First-principles data

With GGA-PBEsol, we obtain for V$_{K}$[0] (site 2 of 2) in HfSnK$_2$Se$_4$ (space group P2/m, no. 10) (pure-element reservoirs, 32-atom supercell) (remark: doubtful) an E$_f$ of 1.56 eV.
With GGA-PBEsol, we obtain for V$_{Cs}$[0] in Cs$_2$SiH$_6$ (space group Fm$\bar{3}$m, no. 225) (pure-element reservoirs, 36-atom supercell) an E$_f$ of 3.64 eV.
With r²SCAN, we obtain for Pd$_{Ti}$[0] (site 1 of 2) in PdTi$_2$Si$_2$ (space group C2/m, no. 12) (pure-element reservoirs, 30-atom supercell) an E$_f$ of 0.88 eV.
With r²SCAN, we obtain for C$_{i}$[0] in BiCu$_6$O$_8$ (space group Fm$\bar{3}$m, no. 225) (pure-element reservoirs, 30-atom supercell) an E$_f$ of 0.99 eV.
With r²SCAN, we obtain for V$_{Hf}$[0] (site 1 of 2) in Ta$_2$Hf$_2$SSe$_7$ (space group P3m1, no. 156) (pure-element reservoirs, 36-atom supercell) (remark: doubtful: it includes the strain energy of another functional's geometry) an E$_f$ of 7.21 eV.
With MACE-MPA-0 (machine-learned potential), we obtain for a neutral Bi vacancy in Y5Bi4S (space group I4/m) (30-atom cell, from the pure elements) an E$_f$ of 2.79 eV.
With HSE, we obtain for P$_{As}$[0] in La$_6$P$_3$As$_2$Bi (space group C2/m, no. 12) (pure-element reservoirs, 36-atom supercell) (remark: doubtful: it includes the strain energy of another functional's geometry) an E$_f$ of 0.12 eV.
Calculations on V$_{Ag}$[0] in Cu$_6$AgPt (space group P4/mmm, no. 123) (pure-element reservoirs, 32-atom supercell) with HSE (remark: doubtful: it includes the strain energy of another functional's geometry) yield an E$_f$ of 1.21 eV.
With HSE, we obtain for a neutral H interstitial in CsVF3 (space group Pm-3m) (30-atom cell, from the pure elements) (remark: doubtful: it includes the strain energy of another functional's geometry) an E$_f$ of 2.41 eV.
With HSE, we obtain for Al$_{Nb}$[0] (site 2 of 5) in SnAl$_3$Nb$_{12}$ (space group Pmmm, no. 47) (pure-element reservoirs, 32-atom supercell) (remark: doubtful: it includes the strain energy of another functional's geometry) an E$_f$ of -0.35 eV.
Calculations on V$_{In}$[0] (site 3 of 8) in In$_8$PAs$_6$Sb (space group Cm, no. 8) (pure-element reservoirs, 32-atom supercell) with GGA-PBEsol (remark: doubtful: it relaxed to a cell whose proportions differ from the given one's by over 8%) yield an E$_f$ of 3.19 eV.
With MACE-MPA-0 (machine-learned potential), we obtain for Ag$_{i}$[0] in AgAu$_4$ (space group I4/mmm, no. 139) (Ag-rich case, periodic cell with 25 atoms) an E$_f$ of 3.25 eV.
Calculations on V$_{Au}$[0] in Zn$_4$AuIr$_2$ (space group Cmmm, no. 65) (pure-element reservoirs, 28-atom supercell) with r²SCAN yield an E$_f$ of 0.47 eV.
With r²SCAN, we obtain for V$_{Hf}$[0] (site 1 of 2) in NbHf$_3$C$_4$ (space group Cmmm, no. 65) (pure-element reservoirs, 32-atom supercell) (remark: doubtful: the cell's symmetry or starting geometry may have kept it from a lower structure) an E$_f$ of 7.70 eV.
With MS2, we obtain for V$_{Te}$[0] (site 1 of 3) in MgCa$_4$Te$_5$ (space group R$\bar{3}$m, no. 166) (pure-element reservoirs, 30-atom supercell) (remark: doubtful: it includes the strain energy of another functional's geometry) an E$_f$ of 4.06 eV.
Calculations on O$_{i}$[0] in AlRaO$_6$I (space group P312, no. 149) (pure-element reservoirs, 27-atom supercell) with HSE (remark: doubtful: it includes the strain energy of another functional's geometry) yield an E$_f$ of 3.21 eV.
Calculations on O$_{i}$[0] in bismuth selenide (space group R$\bar{3}$c, no. 167) (Se-rich case, periodic cell with 30 atoms) with r²SCAN (remark: doubtful: it includes the strain energy of another functional's geometry) yield an E$_f$ of -0.39 eV.
With GGA-PBEsol, we obtain for As$_{Sc}$[0] (next to 4 As and 2 Se) in Sc$_2$AsSe (space group P4/mmm, no. 123) (pure-element reservoirs, 32-atom supercell) an E$_f$ of 4.38 eV.
Calculations on V$_{S}$[0] (site 1 of 4) in Zn$_4$S$_2$SeTe (space group P3m1, no. 156) (pure-element reservoirs, 48-atom supercell) with r2SCAN+SOC (remark: doubtful: it includes the strain energy of another functional's geometry) yield an E$_f$ of 4.02 eV.
With GGA-PBEsol, we obtain for a neutral O vacancy (next to 2 Ge and 1 Ti) in TiGeO4 (space group P21212) (24-atom cell, from the pure elements) an E$_f$ of 3.95 eV.
With r2SCAN+rVV10, we obtain for a neutral Si-on-Cu antisite (site 2 of 3) in Sr2NiCu3Si2 (space group P3m1) (32-atom cell, from the pure elements) (remark: doubtful: it includes the strain energy of another functional's geometry) an E$_f$ of -0.37 eV.
With GGA-PBEsol, we obtain for a neutral Co vacancy in Ru2CoNi2Al5 (space group P4mm) (40-atom cell, from the pure elements) an E$_f$ of 1.46 eV.
Calculations on V$_{Ni}$[0] (6-fold site) in AlNiSc (space group P31m, no. 157) (pure-element reservoirs, 27-atom supercell) with MACE-MPA-0 (machine-learned potential) yield an E$_f$ of 1.41 eV.
With rSCAN, we obtain for a neutral Zn-on-Pt antisite in Pt2CuZn (space group P4/mmm) (32-atom cell, from the pure elements) (remark: doubtful: it includes the strain energy of another functional's geometry) an E$_f$ of -0.15 eV.